Simulation summary

When intermetallic Zr5Ga2Bi2 [Cmce] is calculated with r2SCAN, the permittivity at 633 nm (ε1) is 4.1 and the permittivity at 633 nm (ε2) is 16.

We ran r2SCAN+rVV10 on the copper gold indium selenide CuAuIn2Se4 [I-42m] and found that its permittivity at 633 nm (ε1) is 6.7 and its permittivity at 633 nm (ε2) is 5.5.

We ran r2SCAN on intermetallic UPd5Al2 [I4/mmm] and found that its permittivity at 633 nm (ε1) is 4.8 and its permittivity at 633 nm (ε2) is 15.

When the lanthanum iridium copper silicide La2Ir4CuSi3 [P-4m2] is calculated with r2SCAN, the permittivity at 633 nm (ε1) is 0.94 and the permittivity at 633 nm (ε2) is 21.

When intermetallic SrScPt2 [P4/mmm] is calculated with r2SCAN, the permittivity at 633 nm (ε1) is -6.2 and the permittivity at 633 nm (ε2) is 13.

We ran r2SCAN on intermetallic TiPd4Zn2In [P4/mmm] and found that its permittivity at 633 nm (ε1) is 3.6 and its permittivity at 633 nm (ε2) is 23.

We ran r2SCAN+rVV10 on intermetallic Ca3Au2Bi3 [Cmcm] and found that its permittivity at 633 nm (ε1) is 9.0 and its permittivity at 633 nm (ε2) is 19.

We ran r2SCAN on LaNi2GeP [P4/nmm] and found that its permittivity at 633 nm (ε1) is 2.7 and its permittivity at 633 nm (ε2) is 13.

When Y6ON5 [C2/m] is calculated with r2SCAN, the permittivity at 633 nm (ε1) is 2.8 and the permittivity at 633 nm (ε2) is 0.24.

We ran r2SCAN on intermetallic SrMg2Ag3 [P6/mmm] and found that its permittivity at 633 nm (ε1) is -15 and its permittivity at 633 nm (ε2) is 4.4.

When the hafnium nitride Hf3N2 [R-3c] is calculated with r2SCAN, the permittivity at 633 nm (ε1) is 1.0 and the permittivity at 633 nm (ε2) is 13.

We ran r2SCAN on intermetallic Ni5CuAl6 [Cmmm] and found that its permittivity at 633 nm (ε1) is 3.7 and its permittivity at 633 nm (ε2) is 6.9.

We ran r2SCAN on TiIrGa5 [P4/mmm] and found that its permittivity at 633 nm (ε1) is 5.5 and its permittivity at 633 nm (ε2) is 19.

We ran r2SCAN on CaRuSi3 [I4mm] and found that its permittivity at 633 nm (ε1) is -9.1 and its permittivity at 633 nm (ε2) is 18.

We ran r2SCAN on intermetallic RhIrGa2 [Fm-3m] and found that its permittivity at 633 nm (ε1) is 3.4 and its permittivity at 633 nm (ε2) is 16.

When Y2Cu7Al12 [P-3] is calculated with r2SCAN, the permittivity at 633 nm (ε1) is -11 and the permittivity at 633 nm (ε2) is 32.

We ran r2SCAN on Co3Si [Fm-3m] and found that its permittivity at 633 nm (ε1) is 12 and its permittivity at 633 nm (ε2) is 22.

We ran r2SCAN on intermetallic ScZrCr4 [I-4m2] and found that its permittivity at 633 nm (ε1) is 3.4 and its permittivity at 633 nm (ε2) is 23.

When WC-type CrC is calculated with r2SCAN, the permittivity at 633 nm (ε1) is 17 and the permittivity at 633 nm (ε2) is 35.

We ran r2SCAN on intermetallic Sr5Mg4In [P4/mmm] and found that its permittivity at 633 nm (ε1) is -4.4 and its permittivity at 633 nm (ε2) is 13.

When the calcium copper indium silicide Ca3CuIn3Si2 [P-62m] is calculated with r2SCAN, the permittivity at 633 nm (ε1) is 6.8 and the permittivity at 633 nm (ε2) is 30.

When the indium niobium telluride InNb6Te8 [P-6] is calculated with r2SCAN, the permittivity at 633 nm (ε1) is 13 and the permittivity at 633 nm (ε2) is 18.

When HfRhIrGa [I-4m2] is calculated with r2SCAN, the permittivity at 633 nm (ε1) is 13 and the permittivity at 633 nm (ε2) is 16.

We ran r2SCAN on the radium technetium phosphide RaTc2P2 [I4/mmm] and found that its permittivity at 633 nm (ε1) is -0.75 and its permittivity at 633 nm (ε2) is 12.

When MnPdCu6 [P-6m2] is calculated with r2SCAN, the permittivity at 633 nm (ε1) is -6.5 and the permittivity at 633 nm (ε2) is 19.

We ran r2SCAN on intermetallic YPd4Au5 [C2/m] and found that its permittivity at 633 nm (ε1) is -4.1 and its permittivity at 633 nm (ε2) is 19.

We ran r2SCAN on Fe6Al2B [Fm-3m] and found that its permittivity at 633 nm (ε1) is -4.5 and its permittivity at 633 nm (ε2) is 18.

When intermetallic RhPdPtSn [F-43m] is calculated with r2SCAN, the permittivity at 633 nm (ε1) is -0.77 and the permittivity at 633 nm (ε2) is 20.

When the hafnium molybdenum silicide HfMoSi [Pnma] is calculated with r2SCAN, the permittivity at 633 nm (ε1) is 7.9 and the permittivity at 633 nm (ε2) is 22.

When intermetallic Nb2Ru3Ir3 [Pmmm] is calculated with r2SCAN, the permittivity at 633 nm (ε1) is 11 and the permittivity at 633 nm (ε2) is 35.

When Ag3Au3Zn10 [P-62m] is calculated with r2SCAN, the permittivity at 633 nm (ε1) is -30 and the permittivity at 633 nm (ε2) is 24.

When LaScGa2Al2 [P-3m1] is calculated with r2SCAN, the permittivity at 633 nm (ε1) is -1.6 and the permittivity at 633 nm (ε2) is 22.